DFT results

r2SCAN+rVV10 gives C28H28CuN14 (P-1) an enthalpy of formation of 0.0 eV per atom.

r²SCAN predicts that V4SiC2As (P-6m2) has an As 4s orbital occupancy per atom of 1.6, an occupied As 4s band center relative to the Fermi level of -12.15 eV, an As 4p orbital occupancy per atom of 3.6 and an occupied As 4p band center relative to the Fermi level of -4.54 eV.